| formula | symmetry | method | result |
|---|---|---|---|
| BaSrNi2As4 | Amm2, orthorhombic | r2SCAN meta-GGA | absorptive part of the interband relative permittivity at 3 eV 8.6; absorptive part of the interband relative permittivity at 5 eV 7.4 |
| Cs3NiH5 | P4/mbm, tetragonal | r2SCAN meta-GGA | effective mass of electrons 0.87 m0 |
| Y6CdSi2S14 | P3 | r2SCAN meta-GGA | per-atom electron population of the occupied Y(4d) states 1.7; per-atom electron population of the occupied Cd(4d) states 10; occupied Cd 4d band center relative to the valence band maximum -7.78 eV; per-atom electron population of the occupied Si(3p) states 2.2; per-atom electron population of the occupied S(3p) states 4.8; occupied S 3p band center relative to the valence band maximum -2.27 eV |
| Ta2RuRh | I4/mmm, tetragonal | r2SCAN meta-GGA | bulk elastic modulus 261 GPa |
| V2MoTe6 | C2/m, monoclinic | r²SCAN+rVV10 | mean net atomic charge of V from Bader analysis 1.12 e; mean net atomic charge of Mo from Bader analysis 0.66 e; mean net atomic charge of Te from Bader analysis -0.48 e |
| La2CoCu3 | Pmm2, orthorhombic | r2SCAN meta-GGA | mean La Bader volume 22.7 Å³; mean Co Bader volume 19.3 Å³; mean Cu Bader volume 19.4 Å³ |
| Ti2O3 | P-1, triclinic | r²SCAN+U | mean net atomic charge of Ti from Bader analysis 2.05 e; mean net atomic charge of O from Bader analysis -1.36 e |
| C26H30O19 | C2, monoclinic | r²SCAN+rVV10 shifted to the HSE06 gap | index of refraction at 25° to the a-axis for a wavelength of 589 nm 1.55; nb(589 nm) 1.88; RI at 589 nm (32° from the c axis) 1.91 |
| CoIr3 | Pmmm, orthorhombic | r2SCAN meta-GGA | mean net atomic charge of Co from Bader analysis 0.50 e; mean net atomic charge of Ir from Bader analysis -0.17 e |
| Cm2O3 | P-3m1 | r2SCAN meta-GGA | energy separation to the next valence band of the same spin 0.00 eV |
| La3Pd8Au | R3m | r2SCAN meta-GGA | electronic density of states N(EF) with SO coupling 0.30 per eV per atom |
| SiSCl | P-1, triclinic | HSE06 hybrid DFT | calculated smallest valence-to-conduction band separation at the same k-point 4.24 eV; calculated Eg (with SOC) 3.39 eV |
| Ta2O5 | C2, monoclinic | r2SCAN meta-GGA | main component Vzz of the EFG tensor at Ta -44.5 ×10²¹ V/m²; η of the EFG at Ta 0.92; modulus of the tantalum nuclear quadrupole coupling e²Qq/h 3408 MHz; maximum tantalum nuclear quadrupole resonance (NQR) frequency 664 MHz |
| Fe4Zn5 | I4/mmm, tetragonal | r2SCAN meta-GGA | nearest-neighbour Fe–Fe distance 2.49 Å; nearest-neighbour Zn–Zn distance 2.53 Å |
| Ca2Ni4AlGe3 | P-4m2 | r2SCAN meta-GGA | per-atom electron population of the occupied Ge(4p) states 3.3; band center ε_4p − EF of occupied Ge states -3.27 eV |
| MgInGa14 | Amm2, orthorhombic | r2SCAN meta-GGA | free-carrier plasma frequency 7.43 eV; √⟨v_F²⟩ 10.3 ×10⁵ m/s; product of resistivity and mean free path 9.80 ×10⁻¹⁶ Ω m²; ωp,min 6.26 eV; largest principal plasma frequency 8.15 eV; resistivity–mean free path product along the best axis 8.61 ×10⁻¹⁶ Ω m² |